Calculated properties

Compound, System, Functional, Remark, Result
the gas-phase dissociation Hnacnac → CH3NC(CH3)CHCCH3 + NHMe, "parent molecule: N,N'-dimethyl-2,4-pentanediimine (enamine)", CCSD(T)//ωB97X-D3(BJ), not checked against measurements, ΔE_diss(0 K) 4.39 eV
a free-standing (010) film of 6 cation layers cut from polar orthorhombic (Pca21) HfO2, "polar axis c, 2×1 cell, bare, doped with 1 Al for Hf and 1 interstitial H per 53 Å² cell, dopants in the middle layers", LDA on r2SCAN+rVV10 geometries, not checked against measurements, "solution energy (corundum and H2O consumed, monoclinic HfO2 formed) 0.197 eV per Al"
alpha-aluminum oxide, "Si_Al–C_O, minimum-energy configuration at every charge state", r2SCAN meta-GGA, the supercell may bias an open shell's anisotropy; not checked against measurements, lowest eigenvalue of the elastic dipole tensor in charge state 0 (positive for lattice expansion) 0.1 eV; intermediate eigenvalue of the elastic dipole tensor in charge state 0 (positive for lattice expansion) 5.4 eV; maximum eigenvalue of the elastic dipole tensor Pij for q = 0 (positive = expansive) 8.1 eV
amorphous indium gallium oxide with an atomic In:Ga ratio of 1:2, "O atom (bonded to 2 In and 1 Ga; 3.10 Å from the defect) at an O vacancy (charge 0; the missing O was bonded to 1 In and 2 Ga; nearest metals Ga at 1.5 Å, In at 1.5 Å, Ga at 2.5 Å, Ga at 3.3 Å and In at 3.4 Å)", LAK on r2SCAN geometries, such values missed their lab check; a learned potential made the glass, ¹⁷O quadrupole coupling C_Q (eQV_zz/h) 4.82 MHz